DFT results

When LaPd5Si3 (Cmcm) is calculated with DFT (r2SCAN), the magnetic moment is 0.00 μB/atom.

When NbCs2SCl5 (I4mm, #107) is calculated with r2SCAN+rVV10, the magnetic moment is 0.00 μB/atom.

We ran r2SCAN+U on the potassium magnesium nickel fluoride K2MgNiF6 (P4/mmm, #123) and found that its magnetic moment is 0.00 μB/atom.

We ran DFT (r2SCAN) on Cu4SbP10 (R3m, #160) and found that its magnetic moment is 0.00 μB/atom.